DFT results

TcNb₂B₂ (P4/mbm); PBEsol with the coupling to phonons; electronic heat capacity coefficient γel: 7.80 mJ/(mol K²)
Li3AlF6 (Pna21); r2SCAN, of the electrons alone, at long wavelengths; birefringence magnitude: 0.009; n: 1.392; vs expt.: refractive index = 1.3714
Ca₂C₆P (P3̄m1); r2SCAN+rVV10; hyperbolic bandwidth: 0.93 eV; C*ab: 12; lightness index L*: 45; colour coordinate a*: 10; yellowness (b*): -7; minimum plasma energy over polarizations: 1.57 eV
InCuY (P6̄2m); DFT-PBEsol; square-wire resistivity ρ (w = 8 nm, T = 300 K): 17.7 μΩ-cm